Simulation summary

Calculations on ordered ZnAl1.5In0.5Se4 (space group C2, monoclinic) with PET-MAD-S 1.6 (machine-learned potential) yield an E_form of -0.94 eV atom⁻¹.